Computed values

4H-SiC (P63mc), B on Si's site next to B on Si's site, 4H polytype, charge -1, spin 1/2, on the hexagonal site of Si and the hexagonal site of Si, about C1 symmetry, nucleus: C with 1 B at 1.79 Å and 3 Si at 1.88 to 1.89 Å, 2.72 Å from the atom with the most spin by hybrid DFT (HSE06) -> ¹³C hyperfine tensor eigenvalue with the smallest absolute value 34.6 MHz, A(¹³C) principal value (second largest in magnitude) 34.7 MHz, A(¹³C) principal value (largest in magnitude) 57.8 MHz, core-polarization correction to the ¹³C Fermi-contact hyperfine coupling -7.99 MHz